Simulation summary

Calculations on the (11-20) surface of KLi2LuSb2 (P-3m1) (6.9 Å film) with GGA-PBEsol yield a surface energy γ of 0.6 J m⁻².

Calculations on a Sn-on-Al substitution (SnAl) in Sc3Zn8Al (R3m) (1-in-4 replacement) with PET-MAD-S 1.6 (machine-learned potential) yield a substitution energy E_sub of 0.2 eV.

Calculations on TiNi5 (F-43m) with LDA yield a volume of 11 Å^3/atom.

Calculations on a Ti-on-Nb substitution (TiNb) (site 3 of 3) in Ta7Nb5 (Cmmm) (1-in-10 replacement) with GGA-PBEsol yield a substitution energy E_sub of 0.2 eV.

Calculations on a (001)-oriented Zr2Ti2N3 surface (C2/m) (thickness t = 10.2 Å) with HSE (remark: doubtful: it includes the strain energy of another functional's geometry) yield a surface energy γ of 2.1 J m⁻².

With GGA-PBEsol, we obtain for a neutral Pt-on-Co antisite (PtCo) in ZrCoPt2 (I4/mmm) (cell size N_atoms = 36) a density of electronic states g(E) within roughly 0.4 eV on either side of the Fermi level of 0.729 states/eV per atom, a degree of spin polarisation around EF of -49.76 %, a total magnetic moment per cell of 11.57 μB and a largest single-site spin moment (m_max) of 1.430 μB.

Calculations on a (101)-oriented Hf4MoGe3 surface (I4/mcm) (thickness t = 11.7 Å) with r²SCAN yield a surface energy γ of 1.9 J m⁻².

With r²SCAN, we obtain for KNaSmTaO5 (P4/nmm) a net magnetization of 0.6 μ_B/atom.

With r²SCAN+rVV10, we obtain for a Te-on-Se substitution (TeSe) in YTlSSe (P63mc) (1-in-8 replacement) (remark: doubtful: it includes the strain energy of another functional's geometry) a substitution energy E_sub of 0.9 eV.

Calculations on a Nb-on-Zr substitution (NbZr) (site 1 of 4) in Zr5Te6 (P-3m1) (1-in-15 replacement) with r²SCAN yield a substitution energy E_sub of 1.7 eV.

With LDA, we obtain for V12Cr2FeRu (I4/mmm) a calculated E_gap of 0.0 eV.

Calculations on a Co-on-Ga substitution (CoGa) in β-gallium nitride (1-in-16 replacement) with GGA-PBEsol yield a substitution energy E_sub of 3.2 eV.

With HSE, we obtain for a Cd-on-Hg substitution (CdHg) in Cs2CrHg2Br4 (I4/mmm) (1-in-8 replacement) a calculated widest gap in the density of states around EF of 1.982 eV, a calculated gap between the highest occupied and lowest unoccupied levels of 1.982 eV, a total magnetic moment per cell of 16 μB and a largest single-site spin moment (m_max) of 3.676 μB.

With PET-OMat-S (machine-learned potential), we obtain for CsRbH2Br3Cl (C2) a volume of 34 Å^3/atom.

With LDA, we obtain for a (010) slab of MgCoGa2 (roughly 7 angstroms thick, using the ordered phase's crystallographic axes, outermost gallium atoms replaced by tin) a density of electronic states g(E) within roughly 0.2 eV on either side of the Fermi level of 0.685 states/eV per atom.

Calculations on the (010) surface of ZrTiTe3 (P21/m) (9.5 Å film) with r²SCAN+D3(BJ)-ATM yield a surface energy γ of 0.8 J m⁻².

Calculations on a neutral vacant Ga site (VGa) (site 1 of 4) in Ga2AlPAs2 (P3m1) (cell size N_atoms = 48) with r²SCAN (remark: doubtful) yield a total magnetic moment per cell of 0.992 μB.

With r²SCAN+rVV10, we obtain for a (110)-oriented IrCo2Ni2Al5 surface (P4mm) (thickness t = 4.1 Å) a vacuum work function of 4.8 eV.

With r²SCAN, we obtain for a (100) slab of Cu8Al (slab thickness ca. 8 Å, Miller indices {110} in the underlying cubic lattice, Ni substitution at the outermost Cu positions) a vacuum work function of 4.5 eV.

With r²SCAN, we obtain for a Co-on-Pt substitution (CoPt) (next to 4 Cu and 8 Pt) in Pt6CuSb (P4/mmm) (1-in-24 replacement) a density of electronic states g(E) within roughly 0.4 eV on either side of the Fermi level of 0.653 states/eV per atom, a degree of spin polarisation around EF of -1.93 % and a largest single-site spin moment (m_max) of 2.324 μB.

Calculations on ZnHfO3 (R-3) with LDA yield an effective mass of electrons of 0.41 m₀.

Calculations on CuPdCo8Ni (Cm) with GGA-PBEsol yield a density of electronic states g(E) within roughly 0.4 eV on either side of the Fermi level of 1.026 states/eV per atom, a degree of spin polarisation around EF of -64.22 %, a largest single-site spin moment (m_max) of 1.728 μB and a mixing energy relative to Pd2Co8Ni and Cu2Co8Ni in the C2/m structure of -2.553 meV per atom.

With HSE, we obtain for BaSrB2F10 (Imm2) a mass density of 3.862 g/cm3, a mean nearest-neighbour distance of 1.721 Å, a lattice parameter along the a axis of 4.792 Å, a length of lattice vector b of 10.42 Å, a unit-cell parameter c of 7.517 Å and an average distance from Ba to its 13 nearest neighbors of 2.908 Å.

With GGA-PBEsol, we obtain for an Al-on-Fe substitution (AlFe) (next to 4 Fe, 4 Ni and 4 Pt) in Fe3CoPt2Ni2 (Pmmm) (1-in-12 replacement) a substitution energy E_sub of -1.5 eV.